Calculated properties

DFT (PBEsol) gives NbMoCN (P2$_1$/m) a DOS near E$_F$ (about ±0.2 eV) of 0.443 states/eV per atom, a shear modulus (VRH average) of 138.0 GPa, an isotropic Young's modulus in the Voigt–Reuss–Hill (VRH) scheme of 353.8 GPa, a Poisson's ratio (Hill) of 0.282, a longitudinal sound velocity v$_l$ (polycrystalline) of 7.337 km/s and a polycrystalline shear wave velocity of 4.042 km/s.
DFT (PBEsol) predicts that ZrCu$_2$As$_2$ (P$\bar{3}$m1) has a DOS near E$_F$ (about ±0.2 eV) of 0.171 states/eV per atom, a shear modulus (VRH average) of 36.02 GPa, an isotropic Young's modulus in the Voigt–Reuss–Hill (VRH) scheme of 98.60 GPa, a stiffness matrix element C11 of 208.9 GPa, a stiffness matrix element C12 of 82.77 GPa and a stiffness matrix element C13 of 88.49 GPa.
DFT-LDA predicts that Zn$_2$Pd$_3$Hf (P4/mmm) has a DOS near E$_F$ (about ±0.2 eV) of 0.450 states/eV per atom.
AM05 gives Ru2PtCuAl2 (C2) a DOS near E$_F$ (about ±0.2 eV) of 0.637 states/eV per atom.